Ag2TeS3 [Cmc21], (100) surface, ending in S over Ag, from the bulk band edges
functional: r2SCAN+rVV10
electron affinity (EA): 4.05 eV

BaCaZnP2 [Cmc21], Ca on Zn's site, in the growth that favours it most
functional: r2SCAN+rVV10 with HSE06 band edges
defect formation energy at mid-gap: 0.82 eV

Ca1 Cr1 F5 (001) [C2/c], outermost layer half a layer of CaF, subsurface F, from the bulk band edges
functional: r2SCAN+U
IP: 7.11 eV

SnO [P4/nmm], K migration by the interstitial mechanism, tetragonal, charge +1
functional: r2SCAN
migration energy for two-dimensional diffusion in the (0 0 1) plane: 0.48 eV
upper-bound migration barrier for 3D percolation: 1.46 eV

H1 Na3 O8 S2 (010) [P21/c], outermost layer half a layer of Na, subsurface O
functional: r2SCAN
surface energy γ̄ (mean of top and bottom surfaces): 0.39 J m⁻²
E − E_VBM of occupied surface states: 0.14 eV
mean surface stress (fxx + fyy)/2 (tension positive): -0.2 N/m

O12 Sc6 W1 [R-3], scandium self-interstitial
functional: DD-RSH-CAM
remark: further charges may be stable
ε(3+/2+) − Ev: 4.08 eV
Ec − ε(3+/2+): 1.58 eV
ε(2+/+) − Ev: 4.55 eV
Ec − ε(2+/+): 1.10 eV

Br1 I1 O2 Sr2 Zn1 [I4mm]
functional: r2SCAN+rVV10
vertical distance between the top and bottom atoms of a layer: 6.30 angstrom
lattice strain on going from bulk to free-standing monolayer: -0.4 %
center-to-center distance between adjacent layers in the bulk: 8.95 angstrom
shortest interlayer contact: 3.99 angstrom

Au2 O11 Se4 [C2/c], sulfur-for-oxygen substitution, site 8f at 0.1 0.01 0.5, in equilibrium with the phases into which the crystal would decompose
functional: r2SCAN with HSE06 band edges
formation energy in the +2 charge state with the Fermi level at the valence band maximum: 2.47 eV
formation energy in the 0 charge state with the Fermi level at the valence band maximum: 4.98 eV